{"compound": "CdSe", "space_group": "F-43m", "system": "slip by 1/2[110] on (001), between atomic planes 1.53 Å apart", "method": "LDA on r²SCAN geometries", "remark": "not checked against measurements", "γ_usf, relaxed parallel as well as perpendicular to the slip plane [mJ/m²]": 1053}
{"compound": "W", "space_group": "Im-3m", "system": "slip by [001] on (110)", "method": "LDA on r²SCAN geometries", "remark": "not checked against measurements", "unstable SFE with out-of-plane relaxation only [mJ/m²]": 3431}